At the r2SCAN level, the BeZnO2 (1 0 2) surface [#122] (outermost layer O, subsurface Zn2Be2O2) shows an outer atoms move out from slab middle (O) of -0.04 Å.

According to r2SCAN, the Ca2Sb2O2Se3 (0 0 1) surface [#12] (outermost layer a half layer of Se, subsurface Sb) has an outer atoms move out from slab middle (Se) of -0.13 Å.

At the r2SCAN level, the Cu2La (10-10) surface [#191] (outermost layer Cu, subsurface La) shows an outer atoms move out from slab middle (Cu) of -0.09 Å.

At the r2SCAN+U+rVV10 level, the CdI2-type VI2 (01-13) surface (outermost layer I, subsurface V) shows an outer atoms move out from slab middle (I) of -0.01 Å.

At the r2SCAN level, the Fe3VHf2 (01-12) surface [#166] (outermost layer a half layer of VFe, subsurface Hf) shows an outer atoms move out from slab middle (Fe) of -0.29 Å and an outer atoms move out from slab middle (V) of -0.04 Å.

According to r2SCAN+U+rVV10, the Bi2CoO7S (0 1 0) surface [#57] (outermost layer a half layer of O, subsurface Co) has an outer atoms move out from slab middle (O) of -0.14 Å.

According to r2SCAN, the Rh5CoMg2B2 (1 0 0) surface [#127] (outermost layer Rh, subsurface Mg) has an outer atoms move out from slab middle (Rh) of -0.14 Å.

According to r2SCAN+rVV10, the mixed-valence perovskite AuCsI3 (1 1 2) surface (outermost layer I, subsurface I and Cs2Au2I2) has an outer atoms move out from slab middle (I) of -0.13 Å.

At the r2SCAN+rVV10 level, the (1 0 1) surface plane of suredaite (SnPbS3) (outermost layer Pb, subsurface a half layer of S, S, PbS and Sn) shows an outer atoms move out from slab middle (Pb) of -0.22 Å.

At the r2SCAN level, the (001) surface of ScZr5N4 [C2/m] (ending in half a plane of Zr over Zr and N) shows an outer atoms move out from slab middle (Zr) of -0.23 Å.

At the r2SCAN+U level, the PbCrO4B (1 0 0) surface [#62] (outermost layer O (out of 3 O), subsurface B, 2 O (out of 3 O) and O) shows an outer atoms move out from slab middle (O) of -0.75 Å.

At the r2SCAN level, the ThPSe (1 0 1) surface [#129] (outermost layer Se, subsurface P) shows an outer atoms move out from slab middle (Se) of -0.03 Å.

According to r2SCAN, the In3La9C2 (0001) surface [#164] (outermost layer La3In, subsurface C) has an outer atoms move out from slab middle (La) of 0.03 Å and an outer atoms move out from slab middle (In) of -0.21 Å.

According to r2SCAN, the GaPtTi (10-12) surface [#194] (outermost layer PtGa, subsurface 2 Ti) has an outer atoms move out from slab middle (Pt) of -0.31 Å and an outer atoms move out from slab middle (Ga) of -0.01 Å.

According to r2SCAN, the cubic ZnS (1 1 0) surface (outermost layer ZnS, subsurface ZnS) has an outer atoms move out from slab middle (Zn) of -0.43 Å and an outer atoms move out from slab middle (S) of 0.12 Å.

At the r2SCAN level, the (010) surface of CaFeO3 [P21/c] (ending in 2 O over Ca) shows an outer atoms move out from slab middle (O) of -0.18 Å.

At the r2SCAN level, the Mg2B (0001) surface [#164] (outermost layer Mg, subsurface Mg and 2 B) shows an outer atoms move out from slab middle (Mg) of 0.07 Å.

According to r2SCAN, the (021) surface of CrFe3Al2 [Cmmm] (ending in half a plane of Al over Fe) has an outer atoms move out from slab middle (Al) of -0.07 Å.

According to r2SCAN, the Heusler AlHfCu2 (1 0 0) surface (outermost layer a half layer of Cu, subsurface HfAl) has an outer atoms move out from slab middle (Cu) of -0.19 Å.

At the r2SCAN+U level, the calcite-type FeBO3 (10-14) surface [#167] (outermost layer O, subsurface FeBO) shows an outer atoms move out from slab middle (O) of -0.05 Å.

According to r2SCAN, the MoLaO4F (0 0 1) surface [#12] (outermost layer O, subsurface Mo) has an outer atoms move out from slab middle (O) of -0.08 Å.

At the r2SCAN level, the IrPdSr3O6 (1 1 1) surface [#15] (outermost layer Sr, subsurface Sr and 2 O) shows an outer atoms move out from slab middle (Sr) of -0.25 Å.

According to r2SCAN+U, the (010) surface of CaCoTe2O8 [Cmmm] (ending in 2 O over CaCoTe2O4) has an outer atoms move out from slab middle (O) of 0.01 Å.

According to r2SCAN, the (100) surface of Zr2NbPd [P4/mmm] (ending in half a plane of Zr over NbPd) has an outer atoms move out from slab middle (Zr) of -0.23 Å.

According to r2SCAN, the CrCuCaS3 (0 0 1) surface [#11] (outermost layer S, subsurface S and Cr) has an outer atoms move out from slab middle (S) of 0.02 Å.

At the r2SCAN level, the Zr2N (1 1 0) surface [#136] (outermost layer Zr, subsurface Zr2N2) shows an outer atoms move out from slab middle (Zr) of -0.17 Å.

At the r2SCAN level, the Ga2MgTeO6 (1 1 -1) surface [#15] (outermost layer GaO, subsurface MgO) shows an outer atoms move out from slab middle (Ga) of -0.90 Å and an outer atoms move out from slab middle (O) of -0.22 Å.

At the r2SCAN+rVV10 level, the (10-1) surface of C3H6N7NaO2 [C2/c] (ending in half a plane of Na over N) shows an outer atoms move out from slab middle (Na) of -0.29 Å.

According to r2SCAN, the CuHPO4 (02-21) surface [#148] (outermost layer O (out of CuO), subsurface H, 3 O, P, Cu (out of CuO), O, O, HPO, CuO, Cu, HPO, O, 2 O, 2 O, O, HPO, Cu, CuO, HPO, O, O and CuO) has an outer atoms move out from slab middle (O) of -1.14 Å.

At the r2SCAN level, the Al8Fe4Sc (1 1 0) surface [#139] (outermost layer a half layer of Fe, subsurface 2 Al) shows an outer atoms move out from slab middle (Fe) of -0.14 Å.

At the r2SCAN level, the orthorhombic BaGeO3 (1 0 0) surface (outermost layer Ge, subsurface Ba2O6) shows an outer atoms move out from slab middle (Ge) of -0.87 Å.

At the r2SCAN level, the Nb5Ta4Zr (1 0 1) surface [#123] (outermost layer TaNb, subsurface TaNb and ZrNb) shows an outer atoms move out from slab middle (Nb) of -0.18 Å and an outer atoms move out from slab middle (Ta) of -0.30 Å.